Pd3InSb8 (space group R-3)
functional: r²SCAN+rVV10
Vzz at the Pd nucleus: -2.39 ×10²¹ V/m²
Pd quadrupolar asymmetry parameter ηQ: 0.47
magnitude of e²qQ/h at the Pd site: 38.1 MHz
Pd NQR frequency ν_NQR (highest line): 11.0 MHz
Vzz at the In nucleus: 0.17 ×10²¹ V/m²
In quadrupolar asymmetry parameter ηQ: 0.00